First-principles data

We ran PBEsol0 on In3GaSe2S2 (P3m1) and found that its computed largest energy gap near the Fermi level is 1.990 eV and its computed HOMO-LUMO gap is 1.990 eV.